DFT results

## Pb2Ni3Se2 (space group R-3m, no. 166), keeping the Ni3Pb2S2 lattice
GGA-PBEsol results
mean distance to the nearest neighbour: 2.404 Å
mean distance from the Se site to its 3 nearest neighbours: 2.257 Å